Task: estimate the r2SCAN result for Ta (space group Im-3m) (in compression along [100], other stresses relaxed).
Answer: effective elastic modulus of the slowest sound wave at a compressive strain of 5% 33.5 GPa

Task: estimate the r2SCAN result for Au (space group Fm-3m) (in shear on (111) along [-1-12], other stresses relaxed).
Answer: stiffness of the softest long-wavelength acoustic mode at a shear strain of 7% 1.8 GPa

Task: estimate the r2SCAN result for TaN (tantalum nitride) (space group P6̄m2) (WC-type structure, in hydrostatic tension) (remark: past the first instability in r2SCAN).
Answer: lowest acoustic tensor eigenvalue ρv² at 12% average linear strain -1.1 GPa

Q: What does r2SCAN give for Ge (space group Fd3̄m) (under negative hydrostatic pressure)?
A: The lowest acoustic tensor eigenvalue ρv² at 12% average linear strain is 24.5 GPa.

Q: What does r2SCAN give for C (space group Fd3̄m) (stretched along [100], otherwise unconstrained)?
A: The stiffness of the softest long-wavelength acoustic mode at a tensile strain of 30% is 22.3 GPa.